crystal; symmetry; case; theory; result
wurtzite GaN; P63mc; Mn substituting for Ga, 1 in 18; DFT (PBE); "lattice parameter a 3.219 angstrom; unit cell dimension c 5.254 angstrom; avg. dopant–NN distance (4 neighbors) 1.986 angstrom; per-atom volume change ΔV/V_0 0.119 %"
orthorhombic GePdPtSi; Pmn21; (100)-oriented surface, 5.3 Å thick film; DFT (PBEsol); "mean nearest-neighbour distance 2.408 angstrom; extent of the slab's atomic coordinates along the surface normal 3.550 angstrom; shortest interatomic distance 2.365 angstrom"
monoclinic Hf2Se6Ti; C2/m; -; PBE+D3(BJ); "lattice parameter a 13.57 angstrom; unit-cell parameter b 3.644 angstrom; unit cell dimension c 8.702 angstrom; theoretical density 7.051 g/cm3; mean nearest-neighbour distance 2.604 angstrom; conventional-cell β 105.9 degrees"
trigonal GeSSn2Te2; P3m1; -; hybrid DFT (HSE06); calculated minimum direct energy gap 0.319 eV
tetragonal CSi6Sn; P-42m; -; DFT (r2SCAN); electronic density of states near the Fermi level (within about 0.4 eV) 0.134 states/eV per atom
inverse spinel Ga2MgO4; Imma; neutral O vacancy defect (next to 3 Ga and 1 Mg), periodic cell with 28 atoms; DFT (PBEsol); "mean outward NN displacement Δr around the defect -0.031 angstrom; displacement d_max of the most displaced host atom 0.255 angstrom"
Z phase (CrNNb); -; (100)-oriented surface, 6.0 Å thick film; CHGNet 0.3.0 (machine-learned potential); surface energy σ 1.6 J m-2
hexagonal SiTa; P63/mmc; (0001)-oriented surface, 14.8 Å thick film; DFT-LDA; surface energy σ 1.6 J m-2